First-principles data

HSE06 predicts that LiCdInI4 (Pnma, no. 62) has a calculated least direct gap of 2.91 eV and a calculated band gap with spin-orbit coupling of 2.56 eV.

r²SCAN0 predicts that RbK6Li5Ba5Zn6GeF36 (Cm, no. 8) has a calculated least direct gap of 6.61 eV, a density of 4.54 g/cm³ and an energy above competing phases of 42 meV/atom.

HSE06 gives BiCdSbO6 (P312) a calculated least direct gap of 2.50 eV.

HSE06 gives Ti3Au4Sn4 (I-42m, no. 121) a calculated least direct gap of 1.11 eV and a calculated band gap with spin-orbit coupling of 0.61 eV.